Simulation summary

We ran hybrid DFT (HSE06) on P on the In site (PIn) in zinc-blende InP (ground-state structure at each charge state q) and found that its Fermi level above EV at which the stable charge state changes between +1 and 0, for a hydrostatic volume change of -1.5% is 1.059 eV, its Fermi level above EV at which the stable charge state changes between +1 and 0, for a hydrostatic volume change of +1.5% is 1.082 eV, its ε(+1/0) − E_VBM at -2% (001) biaxial strain, lowest-energy orientation is 0.990 eV, its ε(+1/0) − E_VBM at +2% (001) biaxial strain, lowest-energy orientation is 0.965 eV, its thermodynamic transition level (+1/0) relative to the valence band maximum, uniaxial stress along [110] giving -1% strain, energetically preferred orientation is 1.013 eV and its thermodynamic transition level (+1/0) relative to the valence band maximum, uniaxial stress along [110] giving +1% strain, energetically preferred orientation is 1.041 eV.